Simulation summary

* CoCl2 on Al/Co-terminated CoAl(110) with 14.3 preadsorbed Al atoms/nm², A = 0.91 nm²: optB88-vdW//rev-vdW-DF2 (remark: the same calculation in rev-vdW-DF2 missed its lab check on clean surfaces; an adsorbed state may be short-lived; it may split as it lands) adsorption energy (negative if bound) -4.62 eV
* amorphous Ga-Zn oxide (Ga:Zn = 1:2), Zn atom (bonded to 4 O at 1.95 to 2.05 Å), defect-free, quenched sample 4: r2SCAN (remark: such values missed their lab check; a learned potential made the glass) quadrupole coupling C_Q of ⁶⁷Zn 25.0 MHz, field-gradient asymmetry η 0.15
* germanium telluride in R3m, polar rhombohedral phase, uniaxial tensile stress along [10-1-1], lateral stresses relaxed: r2SCAN true tensile stress (at 1% tensile strain) 0.36 GPa, true tensile stress (at 2.5% tensile strain) 0.83 GPa, true tensile stress (at 5% tensile strain) 1.27 GPa, true tensile stress (at 5.6% tensile strain) 1.35 GPa, true tensile stress (at 6.2% tensile strain) 1.41 GPa, true tensile stress (at 6.9% tensile strain) 1.47 GPa
* initially bare α-Al2O3(1-102), after replacing 1.6 O per nm² by 2 Br each, removal of one surface atom as AlBr3(g), 1.22 nm² cell: r2SCAN+rVV10 (remark: not checked against measurements; a rebuilt layer, which a real surface needn't reach; an upper bound) removal energy (at the easiest site found, with any ligands taken from the surface) 4.51 eV
* α-cristobalite SiO2(101) slab terminated by 2.4 Me3SiO and 2.4 OH groups per nm² of surface, C atom (in a molecule with no bond to the surface; bonded to 3 H and C; one of 3 alike) of intact adsorbed (3-aminopropyl)triethoxysilane, 0.61 nm⁻² coverage: HSE06 ΔSCF on r2SCAN+rVV10 geometries (remark: not checked against measurements; one of several forms of this termination) core-level C 1s binding-energy shift (relative to C bonded to 3 H and C in gaseous APTES) -0.27 eV
* third TS in the Si-Ge bond-breaking reaction between HF2⁻(aq) and the SiGe model cluster Si(OH)3-Ge(GeH3)3, 3 further explicit waters, etchant at 1 mol/L, associative path; at this point: 3 H transfers: ωB97M-V/SMD//B3LYP-D4 intrinsic atomic orbital charge on the central Si 1.96 e, intrinsic atomic orbital charge on the leaving Ge -0.26 e
* Cl* on Si-terminated IrSi(011) (b < a < c) pre-covered with 19.1 Ir nm⁻², A = 1.57 nm²: rev-vdW-DF2 net Bader charge on the adsorbate -0.32 e, work function change on adsorption -0.05 eV, highest harmonic wavenumber of the adsorbate 270 cm-1
* V_O–F complex near the Ge(001)/Al2O3 interface, 0.4 Å inside the amorphous Al2O3 layer from interface 1, the top (001) Ge face: TASK (remark: one site in one model; a metastable level in HSE06; includes a wider rearrangement of the stack; the same calculation in HSE06 missed its lab check) transition level above valence band of Ge (+1/0) 0.40 eV
* arsenic vacancy near the interface of (110)-oriented GaAs with HfO2, depth 3.1 Å into GaAs from interface 1 (top GaAs(110)/HfO2 interface), bonded to 4 Ga: HISS (remark: one site in one model; shallow levels aren't counted; the defect moves or rebonds away from this site) stable charge with the Fermi level at the VBM of GaAs 1 e, stable charge with the Fermi level at the CBM of GaAs -3 e
* SiH3CH3* → SiH2CH3* + H* over Si-terminated NiSi2(111) in the presence of 5.2 CH3 per nm², A = 1.15 nm²: r2SCAN+rVV10//rev-vdW-DF2 (remark: the same calculation in rev-vdW-DF2 missed its lab check on clean surfaces' barriers) activation barrier from the adsorbed reactant 0.81 eV, reverse activation barrier from the separately adsorbed products 1.49 eV, energy of the transition state relative to the gas-phase reactant 0.52 eV, energy of the transition state less that on the clean surface, both relative to the gas 0.12 eV
* In-Zn-O in the amorphous phase (In:Zn at. ratio 2:1), Zn atom (bonded to 4 O; 3.19 Å from the defect) at an O vacancy with one H 4.4 Å away (charge -1; as H on metal; the missing O was bonded to 2 In and 2 Zn; the metals nearest to the vacant site are In at 1.8 Å, In at 2.0 Å, Zn at 2.2 Å, Zn at 3.2 Å and In at 3.5 Å): r2SCAN (remark: not checked against measurements; a learned potential made the glass; the structure isn't a minimum in HSE06; it may ionize in a larger cell; metals trap two of the electrons, and in HSE06 such forms are almost never as stable as charge +1; without the cell's charged background, about 0.2 eV higher per unit of positive charge; with the core hole its sign may differ) initial-state Zn 1s binding-energy shift (relative to its element's mean in the defect-free film) -0.01 eV, initial-state Zn 1s binding-energy shift (relative to the same atom without the defect) 0.17 eV
* HfZrO4 in Pc, Si on Hf's site, net spin 0 μB at charge 0 and 1 μB at charge -1, in a metastable form at charge 0: r2SCAN (remark: the host also self-traps holes; such energies were too low in their lab check) vertical emission energy if radiative (hole capture at charge -1) 2.08 eV